Calculated properties

When Lu₃SiC(011) surface in Cmcm, #63 is calculated with RPBE, the H adsorption energy (RPBE) is -1.04 eV.